DFT results

α-Al2O3, O-site N paired with O-site N (N_O–N_O), charge -1, spin 1/2, about C1 symmetry, nucleus: Al with 5 O at 1.87 to 1.98 Å and 1 N at 1.88 Å, 1.88 Å from the atom with the most spin by r2SCAN on HSE06 geometries -> aluminum-27 nuclear quadrupole coupling eQV_zz/h -6.46 MHz, spin-up minus spin-down electron count in the atom's Voronoi cell 0.003 electrons
2H-AlN, vacancy on the Al sublattice (V_Al), charge -2, spin 1/2, about Cs symmetry, nucleus: Al with 4 N at 1.88 to 1.90 Å, 4.62 Å from the atom with the most spin, mean of 2 alike by HSE (remark: the sign means little, as η is near 1) -> aluminum-27 nuclear quadrupole coupling eQV_zz/h 2.02 MHz, asymmetry parameter η 0.98